When interstitial B in rock-salt TaC (Fm-3m) (in the lowest form on its migration path) is calculated with DFT (PBEsol) (remark: a rival form or path lies close; not checked against measurements), the lowest eigenvalue of the elastic dipole tensor (positive for lattice expansion) is 11.0 eV, the middle principal value of the elastic dipole tensor Pij (positive = expands the crystal) is 11.0 eV and the highest principal component of the elastic dipole tensor, P_max (positive for expansion of the host) is 24.8 eV. We ran DD-r²SCAN on an aluminum–nitrogen defect pair (AlHf–NO) in ferroelectric orthorhombic HfO2 (in its lowest form at each charge) (remark: the supercell may bias an open shell's anisotropy; not checked against measurements) and found that its minimum principal component of the elastic dipole tensor, charge state +1, Fermi level at the valence band maximum (positive for expansion) is -0.1 eV, its middle eigenvalue of the elastic dipole tensor, charge state +1, EF at the valence band maximum (positive for lattice expansion) is 1.4 eV and its largest principal value of the elastic dipole tensor in charge state +1 with the Fermi level at the VBM (positive for lattice expansion) is 4.1 eV. We ran r2SCAN meta-GGA on ruthenium in an interstitial position (Ru_i) in 4H-SiC (P63mc) (in its lowest form at each charge) (remark: not checked against measurements) and found that its minimum principal component of the elastic dipole tensor, charge state +2, Fermi level at the valence band maximum (positive for expansion) is 6.6 eV, its middle eigenvalue of the elastic dipole tensor, charge state +2, EF at the valence band maximum (positive for lattice expansion) is 21.9 eV and its largest principal value of the elastic dipole tensor in charge state +2 with the Fermi level at the VBM (positive for lattice expansion) is 21.9 eV. When a fluorine–magnesium defect pair (FO–MgAl) in sapphire (Al2O3) (in its lowest form at each charge) is calculated with r2SCAN meta-GGA (remark: the pair may not be bound; not checked against measurements), the minimum principal component of the elastic dipole tensor, charge state -2, Fermi level at the valence band maximum (positive for expansion) is 4.3 eV, the middle eigenvalue of the elastic dipole tensor, charge state -2, EF at the valence band maximum (positive for lattice expansion) is 24.1 eV and the largest principal value of the elastic dipole tensor in charge state -2 with the Fermi level at the VBM (positive for lattice expansion) is 27.2 eV. When an aluminum–hydrogen defect pair (Al_Ga–H_i) in gallium nitride (GaN) (in its lowest form at each charge) is calculated with HSE06 hybrid DFT (remark: not checked against measurements), the minimum principal component of the elastic dipole tensor, charge state -1, Fermi level at the valence band maximum (positive for expansion) is -0.6 eV, the middle eigenvalue of the elastic dipole tensor, charge state -1, EF at the valence band maximum (positive for lattice expansion) is 0.6 eV and the largest principal value of the elastic dipole tensor in charge state -1 with the Fermi level at the VBM (positive for lattice expansion) is 5.9 eV. We ran DD-r²SCAN on a carbon–vacancy defect pair (CSi–VO) in alpha-quartz SiO2 (in its lowest form at each charge) (remark: depends on the cell's size; not checked against measurements) and found that its minimum principal component of the elastic dipole tensor, charge state -2, Fermi level at the valence band maximum (positive for expansion) is -16.8 eV, its middle eigenvalue of the elastic dipole tensor, charge state -2, EF at the valence band maximum (positive for lattice expansion) is -2.5 eV and its largest principal value of the elastic dipole tensor in charge state -2 with the Fermi level at the VBM (positive for lattice expansion) is 12.4 eV. When a copper-for-silicon substitution (CuSi) in zinc-blende SiGe (an ordered alloy, in its lowest form at each charge) is calculated with HSE06 hybrid DFT (remark: the spin is unsure; not checked against measurements), the minimum principal component of the elastic dipole tensor, charge state -1, Fermi level at the valence band maximum (positive for expansion) is -9.0 eV, the middle eigenvalue of the elastic dipole tensor, charge state -1, EF at the valence band maximum (positive for lattice expansion) is 3.1 eV and the largest principal value of the elastic dipole tensor in charge state -1 with the Fermi level at the VBM (positive for lattice expansion) is 3.1 eV. We ran DFT (PBEsol) on a titanium–vacancy defect pair (TiIn–VIn) in indium phosphide (InP) (in the lowest form on its migration path) (remark: the same calculation in r2SCAN missed its lab check) and found that its minimum principal component of the elastic dipole tensor, charge state -2, Fermi level at the valence band maximum (positive for expansion) is -13.8 eV, its middle eigenvalue of the elastic dipole tensor, charge state -2, EF at the valence band maximum (positive for lattice expansion) is -13.0 eV and its largest principal value of the elastic dipole tensor in charge state -2 with the Fermi level at the VBM (positive for lattice expansion) is -12.8 eV. When interstitial C in β-Si3N4 (P63/m) (in its lowest form at each charge) is calculated with r2SCAN meta-GGA (remark: the supercell may bias an open shell's anisotropy; not checked against measurements), the minimum principal component of the elastic dipole tensor, charge state -1, Fermi level at the valence band maximum (positive for expansion) is 1.8 eV, the middle eigenvalue of the elastic dipole tensor, charge state -1, EF at the valence band maximum (positive for lattice expansion) is 7.8 eV and the largest principal value of the elastic dipole tensor in charge state -1 with the Fermi level at the VBM (positive for lattice expansion) is 14.1 eV. We ran HSE06 hybrid DFT on Al on Zn's site next to a vacancy of Zn in wurtzite ZnO (P63mc) (in its lowest form at each charge) (remark: not checked against measurements) and found that its minimum principal component of the elastic dipole tensor for q = 0 (positive = expansive) is -1.6 eV, its intermediate eigenvalue of the elastic dipole tensor in charge state 0 (positive for lattice expansion) is -1.4 eV and its highest principal component of the elastic dipole tensor, P_max (charge state 0, positive for expansion of the host) is 0.6 eV. We ran DFT (PBEsol) on copper in an interstitial position (Cu_i) in alpha-quartz GeO2 (P3121) (in the lowest form on its migration path) (remark: not checked against measurements) and found that its minimum principal component of the elastic dipole tensor, charge state +1, Fermi level at the valence band maximum (positive for expansion) is 0.8 eV, its middle eigenvalue of the elastic dipole tensor, charge state +1, EF at the valence band maximum (positive for lattice expansion) is 2.2 eV and its largest principal value of the elastic dipole tensor in charge state +1 with the Fermi level at the VBM (positive for lattice expansion) is 3.4 eV. We ran r2SCAN meta-GGA on a carbon-for-oxygen substitution (CO) in magnesium oxide (MgO) (in its lowest form at each charge) (remark: the supercell may bias an open shell's anisotropy; not checked against measurements) and found that its minimum principal component of the elastic dipole tensor for q = 0 (positive = expansive) is 4.7 eV, its intermediate eigenvalue of the elastic dipole tensor in charge state 0 (positive for lattice expansion) is 4.7 eV and its highest principal component of the elastic dipole tensor, P_max (charge state 0, positive for expansion of the host) is 11.9 eV.